First-principles data

formula & case & functional & remark & result \\
\hline
V_N–2H complex near the interface of Si$_{3}$N$_{4}$ on the polar GaN faces & Si$_{3}$N$_{4}$/GaN interface 2, nitrogen-polar (000$\bar{1}$) orientation of the GaN, 6.0 Å into the GaN & hybrid DFT (HSE06) & one site in one model & M$_{tot}$ (spin) for charge state +1 0.00 μB \\
dangling bond on a Ga atom bonded to three N, with Cl added, near the interface of SiO$_{2}$ on GaN(1$\bar{1}$00) & in the GaN, 0.6 Å away from interface 1 & hybrid DFT (HSE06) & one site in one model & M$_{tot}$ (spin) for charge state +1 1 μB; minimum bond length at the Cl atom (Cl–Ga bond), charge state +1 2.290 Å; q$_{IAO}$(Cl), charge state +1 0.12 e; highest Hirshfeld atomic spin density, on Cl, q = +1 0.53 μB \\
Si-site C complexed with F in the vicinity of the interface between SiO$_{2}$ and basal-plane 4H-SiC & 4H-SiC(0001) Si-face/SiO$_{2}$, interface no. 1, 5.8 Å on the semiconductor side & hybrid DFT (HSE06) & one site in one model & M$_{tot}$ (spin) for charge state +1 0.00 μB \\
an O vacancy near the interface of Al2SiO5 on GaN(0001) & 4.8 Å into the amorphous Al2SiO5 from interface 2, the N face, (000-1), of GaN against Al2SiO5, at a site bonded to 3 Al & hybrid DFT (HSE06) & one site in one model & M$_{tot}$ (spin) for charge state +1 1 μB; shortest Al-Al distance across the vacancy in charge state +1 3.21 Å; highest Hirshfeld atomic spin density, on Al, q = +1 0.52 μB \\